We ran optPBE-vdW on RbCrSe2 (R-3m) (spins up-down-up-down) and found that its largest single-site spin moment (m$_{max}$) is 2.937 Bohr magnetons and its energy relative to the ferromagnetically initialized state is 59.52 meV per Cr atom.

When Ga5SeS4 (Immm) is calculated with r2SCAN, the volume is 18.3 Å³ per atom.

We ran M08-SO on tetragonal KAlTe$_{2}$ (P4$_{2}$/m, #84) and found that its calculated direct band gap is 4.894 eV.

When monoclinic LaSc$_{3}$As$_{4}$Se$_{4}$ (Pm, #6) (biaxially strained by +2.25% in the (010) plane) is calculated with HSE06, the maximum first-shell bond length around selenium is 3.473 Å and the strain perpendicular to the (010) plane is -1.433 %.